Simulation summary

r2SCAN on r2SCAN+rVV10 geometries predicts that a Pca2_1 ZrO2 (100) slab in vacuum (6 cation layers) (polar axis c, 1×2 cell, bare surfaces, 1 Sn substituting for Zr per 51 Å² cell, dopants in the second cation layer) (remark: the same calculation in r2SCAN+rVV10 missed its lab check; the doped film is only metastable with the dopants in the middle) has a segregation energy from the film's middle (negative if favorable) of -0.060 eV per Sn.